Calculations on tetragonal intermetallic Co5NiAl2 (space group I4/mmm, no. 139) with r2SCAN meta-GGA (remark: doubtful: the cell and its end members may not have kept one structure) yield an E_mix (ref. Ni3Al and Co3Al, both Pm-3m) of 10.31 meV/atom.